Computed values

We ran DFT (r2SCAN) on Zr5VC6 [C2/m] (-2.25% biaxial strain in the (001) plane) and found that its maximum distance from Zr to its first-shell neighbors is 2.366 angstrom and its ε⊥ (normal to the (001) plane) is 1.183 %.